| compound | space group | method | density of states N(E) averaged over approximately E_F ± 0.2 eV [states/eV per atom] | average Fermi velocity [10⁵ m/s] |
|---|---|---|---|---|
| Pt3Cu | P4/mmm | TPSS | 1.384 | 3.402 |